We ran r²SCAN on the (303̄1) CaCu5-type lanthanum pentanickel surface and found that its E_vac − E_F is 3.7 eV. In the lab, LaNi5 (phase not stated) shows a work function of 3.47 eV (1200 to 1450 K, thermionic, at maximum emission current, thermionic emission).
We ran r²SCAN on the (031) surface of Li3Sr2Ge5 (Ibam) and found that its E_vac − E_F is 3.2 eV.
We ran r²SCAN on the (117) W₂Mo surface (Fmmm) and found that its E_vac − E_F is 4.3 eV.
We ran r²SCAN on the (10-11) surface of CaNd5In3 (P-62m) and found that its E_vac − E_F is 3.1 eV.